Simulation summary

compound, space group, case, theory, remark, top zone-centre optical mode [cm^-1]
SrZnO2, Pnma, at 12 GPa, HSE06, without LO-TO splitting, 638
Ta2O5, Cmmm, strained +3% in shear between [001] and [100], PBEsol+D3(BJ)-ATM, without LO-TO splitting, 861
Na2BaSnCl6, R3, on the lattice of Na2SrSnCl6, B3LYP+SOC, without LO-TO splitting, 212
TiV2SiC4, P3m1, -, GFN1-xTB (tight binding), without LO-TO splitting, 752
NbTlO4, Pnc2, -, PBEsol, without LO-TO splitting, 807
NbTaZr2Ge2, Immm, -1.5% (001) biaxial strain, HSE06, without LO-TO splitting, 291
Cd5STe4, R3m, -0.8% axial strain in the [1-100] direction, CHGNet 0.3.0 (machine-learned potential), without LO-TO splitting, 190
Cd3AgLa2, P-6m2, at 1.5 GPa, r2SCAN, without LO-TO splitting, 141